Calculated properties

Within DFT (LDA), ordered Na0.5Li0.5MnCl3 (R3, No. 146) (remark: doubtful) is found to have a hole mass (harmonic mean over directions) of 2.931 m_e.